Computed values

O vacancy occupied by two H in amorphous In-Ga-Zn oxide with In:Ga:Zn = 3:2:1 | HSE06 (relaxed in HSE06) (remark: a learned potential made the glass; not checked against measurements; in r2SCAN it would probably ionise first at some sites) | standard deviation of the easiest single hop's barrier height over sites, for H hopping from metal to metal in charge state 0 0.33 eV | site-to-site standard deviation of the lowest single-hop barrier from two metal-bound H atoms to one metal-bound H and a hydroxyl group in charge state 0 0.49 eV
gas-phase dissociation Rh(O2CH)⁺ → Rh + O2CH⁺ (rearranged) | ωB97M-V//ωB97X-D3(BJ) (remark: not checked against measurements; a ground state's spin is unsure; an atom's spin-orbit lowering may be too small) | ΔE_diss(0 K) 3.02 eV
elementary step CH3NCH2* → CH3NCH* + H* at the Si/Ti-terminated (0001) surface of Ti5Si3 | optB88-vdW//rev-vdW-DF2 (remark: the same calculation in rev-vdW-DF2 missed its lab check; the program warned about an electronic state) | barrier height from the adsorbed reactant to the transition state 0.41 eV | transition-state energy referenced to the vapor-phase reactant -2.38 eV
wurtzite AlN with Mg on 8.33% of the cation sites and Si on 8.33% of the cation sites, (0001) film at +2% biaxial strain, one quasi-random Al40Mg4Si4N48 cell, single domain | r2SCAN+rVV10 (remark: this method missed its lab check) | d33,f along the film normal 6.26 pm/V
β-Ga2O3 (space group C2/m), oxygen divacancy (V_O–V_O), on the O site with 3 Ga neighbours at a mean 1.91 Å and the O site with 4 Ga neighbours at a mean 2.01 Å, net spin 1 μB at charge +3 and 0 μB at charge +2, in a metastable form at charge +2 | HSE06 (remark: one charge is never the lowest (negative U); the pair isn't bound at some charges) | ε(+3/+2) − Ev 1.70 eV | Ec − ε(+3/+2) 2.51 eV
amorphous SiO2 surface with an OH density of 4.1 nm⁻², reaction O-H* + HfCl4 → O-HfCl3* + HCl at a full inhibitor layer of tris(dimethylamino)(methyl)silane (bound by SiMe(NMe2)3 + H* → SiC5H15N2* + C2H7N; 1.4 per nm²), less one molecule per cell,, 1.45 nm² cell, gas at 10 Pa | transition-state theory on rev-vdW-DF2//r2SCAN+rVV10 (remark: not checked against measurements; one patch of a glass that a learned potential made; the slab has a lower form; with estimated vibrations) | base-10 logarithm of the per-site net rate in s⁻¹ at 150 °C, assuming no competing reactions 4.2 | base-10 logarithm of the per-site net rate in s⁻¹ at 250 °C, assuming no competing reactions 4.1 | base-10 logarithm of the per-site net rate in s⁻¹ at 350 °C, assuming no competing reactions 3.8
reaction cyclo[C(CH2CH3)(SiH2)CHCHCHCH]* → (EtCp)* + SiH2* on IrSi(011) | non-spin-polarized r2SCAN+rVV10//rev-vdW-DF2 in VASP (remark: the same calculation in rev-vdW-DF2 missed its lab check; these minima needn't be the lowest) | forward energy barrier measured from the nearest reactant-side minimum along the reaction path 1.051 eV | reverse barrier height measured from the first local minimum past the saddle point 0.800 eV
KNbO3 perovskite, (001) film at +2% biaxial strain, space group Amm2 | r2SCAN+rVV10 (remark: not checked against measurements) | effective number of neighbours coordinating niobium 5 | max. Nb displacement from ideal site 0.23 Å | max. O displacement from ideal site 0.04 Å
amorphous WO3 with 4.1 OH/nm² (model of the native oxide on W), reaction [C4H10O3P]* + Ru(tmm)(CO)3 → [C4H10O3P]Ru(tmm)(CO)2* + CO (Ru(tmm)(CO)3 = tricarbonyl(trimethylenemethane)ruthenium) at a full inhibitor layer of butylphosphonic acid (bound by BuPO3H2 + OH* → PC4H10O3* + H2O; 1.4 per nm²), 1.46 nm² cell, gas at 10 Pa | transition-state theory on HSE06-D3(BJ)//r2SCAN+rVV10 (remark: not checked against measurements; a structure isn't fully relaxed; from a constrained structure, not a true saddle; its electronic state is in doubt; may be too low, as electrons probably enter the slab's coarsely sampled conduction band; one patch of a glass that a learned potential made; with estimated vibrations) | base-10 logarithm of the per-site net rate in s⁻¹ at 150 °C, assuming no competing reactions -21.7 | base-10 logarithm of the per-site net rate in s⁻¹ at 250 °C, assuming no competing reactions -17.8 | base-10 logarithm of the per-site net rate in s⁻¹ at 350 °C, assuming no competing reactions -15.1
gaseous RhOBr2, name: dibromooxorhodium | ωB97M-V//ωB97X-D3(BJ) (remark: not checked against measurements; spin-contaminated) | E(neutral) − E(anion) with both at the neutral equilibrium geometry 3.12 eV
H-terminated diamond(111) (one H per surface C atom), band of the C-H stretch of CH bonded to three C (mixed with the motion of the slab's own bonds; 16 modes per cell), 0.9 nm² cell | PBEsol (remark: not checked against measurements; rough, from few k-points) | absolute IR intensity A per cell (E ∥ surface, both directions summed) 0.0 km/mol
Cl ingress at the Si-terminated (111) face of TiSi2 (C54), axes a < b < c, 1.5 Cl atoms/nm², from its most stable site on the surface to that 2.15 to 4.3 Å deep | rev-vdW-DF2 (remark: not checked against measurements; the clean surface is partly reconstructed; the saddle leads to a state with a displaced host atom) | pre-exponential factor at 300 °C 1.4e+12 s⁻¹
dissociation of adsorbed Al(CH3CH(CH2)CH3)(Cp) into adsorbed Al(CH3CH(CH2)CH3) and adsorbed Cp on the Al/Ir-terminated IrAl(110) surface | rev-vdW-DF2 (remark: this method missed its lab check; the saddle is mainly another motion than the bond's breaking) | barrier height from the adsorbed reactant to the transition state 0.76 eV
single Mo adatom on one layer of pseudomorphic Ru on Ir(111) | transition-state theory on RPBE with r2SCAN+rVV10's prefactor (remark: not checked against measurements; the added element's arrangement is assumed) | hopping rate per path in the easiest direction at 25 °C 2100 s⁻¹ | hopping rate per path in the easiest direction at 100 °C 140000 s⁻¹ | hopping rate per path in the easiest direction at 250 °C 1.8e+07 s⁻¹ | hopping rate per path in the easiest direction at 400 °C 2.6e+08 s⁻¹
amorphous In-Ga-Zn oxide (In:Ga:Zn = 1:2:1), H atom (neighbours Ga at 1.71 Å (which has 3 O); nearest O at 2.25 and 2.35 Å) with the most spin in its sphere at interstitial H (charge 0; as H on metal; nearest metals Ga at 1.7 Å, Ga at 2.7 Å, In at 2.9 Å, Ga at 3.0 Å and Ga at 3.1 Å) | r²SCAN (remark: a learned potential made the glass; this form is never the stable one in HSE06) | atomic s spin population ρs in the PAW sphere 0.245 electrons
gas-phase reaction GeCl3(NHiPr) → GeHCl3 + HN=CMe2 | ωB97M-V//PBE0-D3(BJ) (remark: not checked against measurements) | ΔH^‡(298 K), single step 262.9 kJ mol⁻¹ | Gibbs free energy of activation at 298 K and 1 bar (one step) 265 kJ mol⁻¹ | Gibbs free energy of activation at 500 K and 1 bar (one step) 267 kJ mol⁻¹ | Gibbs free energy of activation at 700 K and 1 bar (one step) 268 kJ mol⁻¹
the gas-phase dissociative electron attachment e⁻ + SiOCl2 → SiOCl + Cl⁻ | r2SCAN-D4//ωB97X-D3(BJ) (remark: not checked against measurements) | reaction threshold energy from thermochemistry at 0 K 0.67 eV
ZrO2 in the tetragonal P42/nmc structure with Ca replacing 6.25% of the cations, charge-balanced by vacancies on 3.12% of the O sites, clamped to the polar phase's (001) plane at -2% biaxial strain, in its own lowest orientation, one quasi-random Zr30Ca2O62 cell | PBEsol (remark: the same calculation in r2SCAN+rVV10 missed its lab check) | mean static relative permittivity at constant strain 38.1 | through-thickness static dielectric constant κ at constant strain, for a film with its fourfold axis along the normal 23.7 | ε_min^S (static, smallest principal value) 23.6 | second-largest principal static permittivity at constant strain 41.5 | largest principal static relative permittivity ε^S 49.1
amorphous phase of In-Ga-Zn-O with 1:3:2 cation stoichiometry, O atom (bonded to 1 In, 1 Ga and 1 Zn at 1.82 to 2.03 Å), defect-free, quenched sample 1 | LAK on r2SCAN geometries (remark: such values missed their lab check; a learned potential made the glass) | ¹⁷O quadrupolar coupling constant C_Q 4.97 MHz
clean Ru(0001), inhibitor layer of pyridine (bound by pyridine → pyridine*), 1.57 nm² cell | optB88-vdW//r2SCAN+rVV10 (remark: r2SCAN+rVV10 missed its lab check on layers' densities and losses) | θ_sat, until sites run out or further molecules gain over 1.1 eV less than the first 2.5 molecules per nm²
amorphous phase of In-Ga-Zn-O with 5:1:6 cation stoichiometry, Zn atom (bonded to 5 O at 1.96 to 2.17 Å), defect-free, quenched sample 3 | HSE06 on r2SCAN geometries (remark: such values missed their lab check; a learned potential made the glass; the sign means little, as η is near 1) | ⁶⁷Zn quadrupolar coupling constant C_Q -26.4 MHz
gaseous BiPh3, name: triphenylbismuth | ωB97M-V//ωB97X-D3(BJ) (remark: the ion is at best metastable) | proportion of Bi 6p character in the extra electron's orbital in the optimised anion structure 48 % | proportion of C 2p character in the extra electron's orbital in the optimised anion structure 35 % | proportion of C 2s character in the extra electron's orbital in the optimised anion structure 9 % | fraction of the relaxed anion's excess-electron orbital outside the occupied free-atom shells 5 % | RMS radius of the excess-electron orbital in the relaxed anion 2.7 Å
Mo(110), with half a layer of O in threefold hollows (2×1), C atom (bonded to 2 H, C and Ga; one of 3 alike) of intact adsorbed GaEt3, coverage 0.89 per nm² | PBEsol ΔSCF on r2SCAN+rVV10 geometries (remark: not checked against measurements; at best metastable, as a reacted form is lower) | core-level C 1s binding-energy shift (relative to C bonded to 2 H, C and Ga in gaseous GaEt3, after adding the adsorbate-free surface's work function) -1.36 eV
missing oxygen atom in amorphous In-Zn oxide with an In-to-Zn atomic ratio of 1:3, 153-atom sample no. 2, Fermi level at the conduction band minimum, against ½O2 | HSE06 (relaxed in HSE06) (remark: a learned potential made the glass; not checked against measurements) | sum of the lowest formation energy and the long-range migration barrier, charge +2 3.16 eV
elementary step SiBrCl2* + * → SiBrCl* + Cl* on tetragonal WSi2(112) with Si termination | harmonic transition-state theory on RPBE//rev-vdW-DF2 | log10 of the rate constant of the forward reaction in s⁻¹ at 200 °C 6.7 | log10 of the rate constant of the forward reaction in s⁻¹ at 300 °C 7.7 | log10 of the rate constant of the forward reaction in s⁻¹ at 400 °C 8.4 | log10(k_rev/s⁻¹) at 300 °C, per site at unit coverages 5.6
RuO4 on Si(100)-(2×1) with each dimer atom capped by a single H, coverage 0.85 per nm², intact | HSE06-D3//r2SCAN+rVV10 (remark: not checked against measurements; the gap nearly closes, so it's sensitive to the cell and method; at best metastable, as a reacted form is lower in r2SCAN+rVV10; a bond of the surface opens) | ΔE_ads (negative means binding) -4.07 eV
amorphous Al2O3 surface with an OH density of 7.2 nm⁻², reaction PhPO3H2 → PC6H6O3* + H* (PhPO3H2 = phenylphosphonic acid), 1.11 nm² cell, gas at 10 Pa | transition-state theory on optB88-vdW//r2SCAN+rVV10 (remark: r2SCAN+rVV10 missed its lab check on sticking probabilities; includes a surface proton's move; no saddle was found; one patch of a glass that a learned potential made; the slab has a lower form) | log10 of the site-normalized forward reaction rate in s⁻¹ at 250 °C, treating the reaction as irreversible 4.3
free pair of neutral helium and barium atoms, lowest electronic state found, head-on collision, by centre-of-mass energy | scalar-relativistic Hartree-Fock (remark: not checked against measurements) | r_min(E = 1 eV) 2.146 Å | r_min(E = 3 eV) 1.761 Å | r_min(E = 10 eV) 1.382 Å | r_min(E = 30 eV) 1.035 Å | r_min(E = 100 eV) 0.724 Å | r_min(E = 300 eV) 0.4906 Å
the gas-phase dissociative ionization e⁻ + AlMe2(AsH3) → AlMe(AsH3)⁺ + CH3 + 2 e⁻ | ωB97M-V//ωB97X-D3(BJ) (remark: not checked against measurements) | reaction threshold energy from thermochemistry at 0 K 8.77 eV
zinc blende AlN co-doped with 8.33% Zn and 8.33% Ti on the cation sites, stress-free, one quasi-random Al40Zn4Ti4N48 cell | HSE06 on r2SCAN+rVV10 geometries (remark: not checked against measurements) | VBO vs. wurtzite phase, anion-site alignment 0.29 eV | conduction band edge position relative to the wurtzite conduction band edge, aligned at the anions 0.08 eV
bare monoclinic HfO2(-111), surface Hf atom (bonded to 6 O, and to N of the adsorbate; 1.1 Å below the adsorbate-free surface's top heavy atom) beside intact adsorbed SiMe3(NHSiMe3), coverage 0.76 per nm² | r2SCAN ΔSCF on r2SCAN+rVV10 geometries (remark: its lab check passed, but had no case like this; at best metastable, as a reacted form is lower; less sure for a transition metal in a compound) | Hf 4f7/2 chemical shift referenced to the substrate's own Hf 4f7/2 line 0.17 eV | initial-state term of ΔEB(Hf 4f7/2) relative to the substrate line 0.16 eV | relaxation contribution to the Hf 4f7/2 chemical shift with respect to the substrate peak 0.01 eV
gas-phase reaction WOBr4 → WBr4 + O | a collision-limit estimate on PBE0-D3(BJ) with Lindemann falloff (remark: not checked against measurements) | decadic logarithm of the maximum rate coefficient in s⁻¹ at 300 °C in 100 Pa of N2 -32.9